## MoVS$_2$Se$_2$ (space group No. 187), S$_\text{Mo}^{×}$, supercell of 24 atoms
DFT (LDA) results
D(E) averaged from about 0.4 eV below to about 0.4 eV above E$_F$: 0.534 states/eV per atom
spin polarisation near the Fermi level: -2.66 %
total magnetic moment per cell: 2.027 Bohr magnetons
max. atomic spin moment m$_s$: 0.433 Bohr magnetons

## C49-titanium disilicide, Si$_\text{Ti}^{×}$, supercell of 30 atoms
revTPSS results
D(E) averaged from about 0.4 eV below to about 0.4 eV above E$_F$: 0.304 states/eV per atom

## rock salt aluminium arsenide
DFT-r2SCAN results
D(E) averaged from about 0.4 eV below to about 0.4 eV above E$_F$: 0.315 states/eV per atom

## Nb2W2Al11Zn (space group Cm), close pair
r2SCAN+SOC results
D(E) averaged from about 0.4 eV below to about 0.4 eV above E$_F$: 0.229 states/eV per atom

## V$_2$CoNi$_3$Sn$_2$ (space group No. 224)
AM05 results
D(E) averaged from about 0.4 eV below to about 0.4 eV above E$_F$: 1.335 states/eV per atom
spin polarisation near the Fermi level: 17.05 %
max. atomic spin moment m$_s$: 0.558 Bohr magnetons

## TaW (space group Cmmm), neutral N interstitial, 32-atom cell
WC results
D(E) averaged from about 0.4 eV below to about 0.4 eV above E$_F$: 0.614 states/eV per atom

## Ge$_2$Si$_5$C (space group No. 25)
DFT-r2SCAN results
D(E) averaged from about 0.4 eV below to about 0.4 eV above E$_F$: 0.043 states/eV per atom

## Si$_2$CGe (space group No. 156)
DFT-PBEsol results
D(E) averaged from about 0.4 eV below to about 0.4 eV above E$_F$: 0.231 states/eV per atom

## KNi$_{2}$Se$_{2}$ (space group I4/mmm), Rb substitutional on K, 1/5 substitution
DFT-PBE results
D(E) averaged from about 0.4 eV below to about 0.4 eV above E$_F$: 1.057 states/eV per atom

## HfSnTe4, two-dimensional crystal
DFT (LDA) results
D(E) averaged from about 0.4 eV below to about 0.4 eV above E$_F$: 0.400 states/eV per atom

## Zr$_3$CN$_2$ (space group No. 164), B$_\text{i}^{×}$, supercell of 24 atoms
DFT-PBE results
D(E) averaged from about 0.4 eV below to about 0.4 eV above E$_F$: 0.266 states/eV per atom

## NiCuAl$_3$ (space group No. 164), Au$_\text{Cu}$, on 1 of 6 sublattice sites
SCAN results
D(E) averaged from about 0.4 eV below to about 0.4 eV above E$_F$: 0.197 states/eV per atom

## HfZrCN (space group No. 156), V$_\text{C}^{×}$, supercell of 36 atoms
vdW-DF-cx results
D(E) averaged from about 0.4 eV below to about 0.4 eV above E$_F$: 0.294 states/eV per atom

## PdPb$_2$ (space group No. 140), Sn$_\text{Pb}$, on 1 of 16 sublattice sites
DFT-r2SCAN results
D(E) averaged from about 0.4 eV below to about 0.4 eV above E$_F$: 0.451 states/eV per atom

## NaCl-type yttrium monoselenide
DFT (LDA) results
D(E) averaged from about 0.4 eV below to about 0.4 eV above E$_F$: 0.520 states/eV per atom

## TiMo7 (space group Cmmm), Nb substituting for Ti, 1 in 4
DFT-PBEsol results
D(E) averaged from about 0.4 eV below to about 0.4 eV above E$_F$: 0.540 states/eV per atom

## YCI, N$_\text{C}$ in a sheet, 25% N substitution
DFT-r2SCAN results
D(E) averaged from about 0.4 eV below to about 0.4 eV above E$_F$: 0.170 states/eV per atom

## ordered In$_{0.25}$Ga$_{0.25}$Al$_{0.5}$Sb (space group No. 16)
DFT-r2SCAN results
D(E) averaged from about 0.4 eV below to about 0.4 eV above E$_F$: 0.346 states/eV per atom

## VMo$_3$N$_4$ (space group No. 164), F$_\text{N}$ (next to 6 Mo), 6.25% F doping, -1% biaxial strain in the (0001) plane
DFT (LDA) results
D(E) averaged from about 0.4 eV below to about 0.4 eV above E$_F$: 0.452 states/eV per atom

## MoSi$_3$C$_4$ (space group No. 156), V$_\text{Si}^{×}$ (site 3 of 3), supercell of 32 atoms
GFN1-xTB (tight binding) results
D(E) averaged from about 0.4 eV below to about 0.4 eV above E$_F$: 0.487 states/eV per atom

## Co$_3$Ni$_2$Si$_{10}$ (space group No. 12)
DFT (LDA) results
D(E) averaged from about 0.4 eV below to about 0.4 eV above E$_F$: 0.236 states/eV per atom

## A15 Nb3Sn (space group Pm-3n)
revTPSS results
remark: doubtful: the average over energy may be far from the value at the Fermi level itself, and can even change the other way
D(E) averaged from about 0.4 eV below to about 0.4 eV above E$_F$: 1.156 states/eV per atom

## CoCu$_2$ (space group No. 225), Ru$_\text{Co}$, 25% Ru substitution
DFT-PBEsol results
D(E) averaged from about 0.4 eV below to about 0.4 eV above E$_F$: 1.237 states/eV per atom
spin polarisation near the Fermi level: -65.20 %
total magnetic moment per cell: 6.031 Bohr magnetons
max. atomic spin moment m$_s$: 1.450 Bohr magnetons

## cobalt(II,III) sulfide (space group No. 227), Te$_\text{S}$, 12.5% Te substitution
rSCAN results
D(E) averaged from about 0.4 eV below to about 0.4 eV above E$_F$: 0.593 states/eV per atom